Computed values

r2SCAN gives trigonal Nb₃HfC₂As₂ [P3m1] a mean Bader basin volume (Hf) of 12.3 Å³, a mean Bader basin volume (Nb) of 12.6 Å³, a mean Bader basin volume (C) of 12.6 Å³ and a mean Bader basin volume (As) of 21.0 Å³.